r2SCAN run on Zr5Ge3N (P63/mcm) finished: N 2p orbital occupancy per atom = 4.1, normalized first moment of the occupied N 2p projected density of states about EF = -4.52 eV
r2SCAN run on τ-boride Al3B6Co20 finished: Co 3d orbital occupancy per atom = 7.8, normalized first moment of the occupied Co 3d projected density of states about EF = -2.37 eV, Al 3p orbital occupancy per atom = 2.5, normalized first moment of the occupied Al 3p projected density of states about EF = -4.03 eV, B 2p orbital occupancy per atom = 2.8, normalized first moment of the occupied B 2p projected density of states about EF = -4.58 eV
r2SCAN+rVV10 run on C17H22N2O2 (P1) finished: N 2p orbital occupancy per atom = 3.9, nitrogen 2p band centre (filled states only, valence band top at zero) = -6.18 eV
r2SCAN+U run on monoclinic CsNp2O7 (Pm) finished: Cs 5p orbital occupancy per atom = 5.9, cesium 5p band centre (filled states only, valence band top at zero) = -6.01 eV, Np 6d orbital occupancy per atom = 1.6, neptunium 6d band centre (filled states only, valence band top at zero) = -3.34 eV, Np 5f orbital occupancy per atom = 3.6, neptunium 5f band centre (filled states only, valence band top at zero) = -1.84 eV
r2SCAN run on Sc2MgTiC (P4/mmm) finished: Sc 3d orbital occupancy per atom = 1.9, normalized first moment of the occupied Sc 3d projected density of states about EF = -1.43 eV, Ti 3d orbital occupancy per atom = 2.8, normalized first moment of the occupied Ti 3d projected density of states about EF = -1.40 eV, C 2p orbital occupancy per atom = 3.6, normalized first moment of the occupied C 2p projected density of states about EF = -2.75 eV
r2SCAN run on tetragonal N4OTi8 (P-4m2) finished: Ti 3d orbital occupancy per atom = 2.7, normalized first moment of the occupied Ti 3d projected density of states about EF = -2.51 eV, O 2p orbital occupancy per atom = 4.9, normalized first moment of the occupied O 2p projected density of states about EF = -7.64 eV, N 2p orbital occupancy per atom = 4.2, normalized first moment of the occupied N 2p projected density of states about EF = -5.54 eV
r2SCAN+rVV10 run on orthorhombic C10H8Br2CdN2 (Pban) finished: C 2p orbital occupancy per atom = 2.8, carbon 2p band centre (filled states only, valence band top at zero) = -5.08 eV, Br 4p orbital occupancy per atom = 5.7, bromine 4p band centre (filled states only, valence band top at zero) = -1.12 eV
r2SCAN+rVV10 run on monoclinic C2H8CuMoN2O4 (P2_1/c) finished: Mo 4d orbital occupancy per atom = 3.5, molybdenum 4d band centre (filled states only, valence band top at zero) = -4.63 eV, C 2p orbital occupancy per atom = 2.9, carbon 2p band centre (filled states only, valence band top at zero) = -5.73 eV, O 2p orbital occupancy per atom = 4.8, oxygen 2p band centre (filled states only, valence band top at zero) = -3.10 eV
r2SCAN+rVV10 run on C16H12N2O5Zn (P21) finished: N 2p orbital occupancy per atom = 3.6, nitrogen 2p band centre (filled states only, valence band top at zero) = -4.50 eV, H 1s orbital occupancy per atom = 0.6, hydrogen 1s band centre (filled states only, valence band top at zero) = -5.92 eV, Zn 3d orbital occupancy per atom = 10, zinc 3d band centre (filled states only, valence band top at zero) = -3.99 eV
r2SCAN run on orthorhombic La3O7Te (Cmcm) finished: La 5d orbital occupancy per atom = 1.1, normalized first moment of the occupied La 5d projected density of states about EF = -4.36 eV, La 4f orbital occupancy per atom = 0.2, normalized first moment of the occupied La 4f projected density of states about EF = -3.39 eV, Te 5s orbital occupancy per atom = 1.2, normalized first moment of the occupied Te 5s projected density of states about EF = -9.77 eV
r2SCAN run on tetragonal LaO4Sb (I4_1/a) finished: La 5d orbital occupancy per atom = 1.1, lanthanum 5d band centre (filled states only, valence band top at zero) = -2.26 eV, La 4f orbital occupancy per atom = 0.2, lanthanum 4f band centre (filled states only, valence band top at zero) = -1.36 eV, Sb 5s orbital occupancy per atom = 0.7, antimony 5s band centre (filled states only, valence band top at zero) = -6.73 eV
r2SCAN run on tetragonal InPt2Sc2 (P4/mbm) finished: Sc 3d orbital occupancy per atom = 1.8, normalized first moment of the occupied Sc 3d projected density of states about EF = -2.62 eV, Pt 5d orbital occupancy per atom = 9.0, normalized first moment of the occupied Pt 5d projected density of states about EF = -3.55 eV, In 5s orbital occupancy per atom = 1.2, normalized first moment of the occupied In 5s projected density of states about EF = -5.87 eV
r2SCAN run on monoclinic Ag2BaIn3 (C2/m) finished: Ba 5p orbital occupancy per atom = 6.0, normalized first moment of the occupied Ba 5p projected density of states about EF = -13.83 eV, Ag 4d orbital occupancy per atom = 9.8, normalized first moment of the occupied Ag 4d projected density of states about EF = -5.04 eV, In 5s orbital occupancy per atom = 1.3, normalized first moment of the occupied In 5s projected density of states about EF = -5.32 eV
r2SCAN run on monoclinic Rh2S6Tl2U (C2/m) finished: U 5f orbital occupancy per atom = 3.0, uranium 5f band centre (filled states only, valence band top at zero) = -0.77 eV, S 3p orbital occupancy per atom = 4.4, sulfur 3p band centre (filled states only, valence band top at zero) = -3.64 eV
r2SCAN run on trigonal AcO6ScU (P-31c) finished: Sc 3d orbital occupancy per atom = 1.2, scandium 3d band centre (filled states only, valence band top at zero) = -2.29 eV, Ac 6d orbital occupancy per atom = 0.9, actinium 6d band centre (filled states only, valence band top at zero) = -2.43 eV, Ac 5f orbital occupancy per atom = 0.4, actinium 5f band centre (filled states only, valence band top at zero) = -1.76 eV
r2SCAN run on orthorhombic In2Ir2RhY3Zn (Amm2) finished: Zn 3d orbital occupancy per atom = 9.9, normalized first moment of the occupied Zn 3d projected density of states about EF = -7.11 eV, In 5s orbital occupancy per atom = 1.2, normalized first moment of the occupied In 5s projected density of states about EF = -6.16 eV, In 5p orbital occupancy per atom = 2.1, normalized first moment of the occupied In 5p projected density of states about EF = -2.96 eV
r2SCAN run on Y6PdAl2 (P42/mnm) finished: Y 4d orbital occupancy per atom = 2.0, normalized first moment of the occupied Y 4d projected density of states about EF = -1.50 eV, Pd 4d orbital occupancy per atom = 9.3, normalized first moment of the occupied Pd 4d projected density of states about EF = -3.60 eV, Al 3p orbital occupancy per atom = 2.5, normalized first moment of the occupied Al 3p projected density of states about EF = -1.75 eV
r2SCAN run on orthorhombic Ag5F2O4V (Amm2) finished: F 2p orbital occupancy per atom = 5.7, fluorine 2p band centre (filled states only, valence band top at zero) = -3.92 eV
r2SCAN+rVV10 run on rhombohedral BaCaClP (R3m) finished: Ba 5p orbital occupancy per atom = 6.0, barium 5p band centre (filled states only, valence band top at zero) = -12.70 eV, P 3p orbital occupancy per atom = 5.0, phosphorus 3p band centre (filled states only, valence band top at zero) = -0.52 eV, Cl 3p orbital occupancy per atom = 5.8, chlorine 3p band centre (filled states only, valence band top at zero) = -4.68 eV
r2SCAN+rVV10 run on triclinic C14H8Cd3N10S6 (P-1) finished: Cd 4d orbital occupancy per atom = 10, cadmium 4d band centre (filled states only, valence band top at zero) = -7.09 eV, C 2p orbital occupancy per atom = 2.3, carbon 2p band centre (filled states only, valence band top at zero) = -4.76 eV, N 2p orbital occupancy per atom = 3.6, nitrogen 2p band centre (filled states only, valence band top at zero) = -3.69 eV
r2SCAN+rVV10 run on monoclinic Ag5Br4F2 (C2/m) finished: Ag 4d orbital occupancy per atom = 9.8, normalized first moment of the occupied Ag 4d projected density of states about EF = -2.77 eV, Br 4p orbital occupancy per atom = 5.4, normalized first moment of the occupied Br 4p projected density of states about EF = -2.62 eV, F 2p orbital occupancy per atom = 5.7, normalized first moment of the occupied F 2p projected density of states about EF = -4.15 eV
r2SCAN+U+rVV10 run on monoclinic CuF2·2H2O (C2/m) finished: Cu 3d orbital occupancy per atom = 9.1, copper 3d band centre (filled states only, valence band top at zero) = -2.49 eV, O 2p orbital occupancy per atom = 5.1, oxygen 2p band centre (filled states only, valence band top at zero) = -3.66 eV, H 1s orbital occupancy per atom = 0.3, hydrogen 1s band centre (filled states only, valence band top at zero) = -6.76 eV
r2SCAN run on monoclinic O5PaTc (C2/c) finished: Pa 6d orbital occupancy per atom = 1.5, normalized first moment of the occupied Pa 6d projected density of states about EF = -4.54 eV, Pa 5f orbital occupancy per atom = 1.5, normalized first moment of the occupied Pa 5f projected density of states about EF = -3.23 eV, Tc 4d orbital occupancy per atom = 4.5, normalized first moment of the occupied Tc 4d projected density of states about EF = -4.46 eV
r2SCAN+rVV10 run on orthorhombic BaCaCdSb2 (Cmc2_1) finished: Ba 5p orbital occupancy per atom = 6.0, barium 5p band centre (filled states only, valence band top at zero) = -13.84 eV, Cd 4d orbital occupancy per atom = 10, cadmium 4d band centre (filled states only, valence band top at zero) = -9.07 eV, Sb 5s orbital occupancy per atom = 1.8, antimony 5s band centre (filled states only, valence band top at zero) = -8.90 eV
r2SCAN run on tetragonal GaHf2Ti (P4/mmm) finished: Hf 5d orbital occupancy per atom = 3.2, normalized first moment of the occupied Hf 5d projected density of states about EF = -1.80 eV, Ti 3d orbital occupancy per atom = 2.8, normalized first moment of the occupied Ti 3d projected density of states about EF = -1.31 eV, Ga 4s orbital occupancy per atom = 1.1, normalized first moment of the occupied Ga 4s projected density of states about EF = -7.12 eV
r2SCAN run on orthorhombic AgO4S (Pnma) finished: Ag 4d orbital occupancy per atom = 9.4, silver 4d band centre (filled states only, valence band top at zero) = -2.52 eV, S 3p orbital occupancy per atom = 1.2, sulfur 3p band centre (filled states only, valence band top at zero) = -6.63 eV, O 2p orbital occupancy per atom = 4.9, oxygen 2p band centre (filled states only, valence band top at zero) = -3.56 eV
r2SCAN+U run on orthorhombic Li3MoO4 (Pmmn) finished: Mo 4d orbital occupancy per atom = 3.6, molybdenum 4d band centre (filled states only, valence band top at zero) = -5.22 eV, O 2p orbital occupancy per atom = 5.1, oxygen 2p band centre (filled states only, valence band top at zero) = -4.07 eV
r2SCAN+rVV10 run on monoclinic BaLiSe3U (P2_1/m) finished: Ba 5p orbital occupancy per atom = 6.0, normalized first moment of the occupied Ba 5p projected density of states about EF = -14.38 eV, U 6d orbital occupancy per atom = 2.1, U 5f orbital occupancy per atom = 3.1, normalized first moment of the occupied U 5f projected density of states about EF = -0.75 eV, Se 4p orbital occupancy per atom = 4.9
r2SCAN run on triclinic O7Pb4Rb2 (P-1) finished: O 2p orbital occupancy per atom = 5.0, oxygen 2p band centre (filled states only, valence band top at zero) = -2.10 eV
r2SCAN+rVV10 run on monoclinic As4Cl2Cu2S3 (P2_1/m) finished: Cl 3p orbital occupancy per atom = 5.6, chlorine 3p band centre (filled states only, valence band top at zero) = -3.23 eV
r2SCAN+rVV10 run on orthorhombic AsLaSe (Pnma) finished: Se 4p orbital occupancy per atom = 4.6, normalized first moment of the occupied Se 4p projected density of states about EF = -2.30 eV
r2SCAN+rVV10 run on monoclinic Cl6Cs2RbTl3 (C2/m) finished: Tl 6p orbital occupancy per atom = 0.7, Cl 3p orbital occupancy per atom = 5.6, chlorine 3p band centre (filled states only, valence band top at zero) = -1.40 eV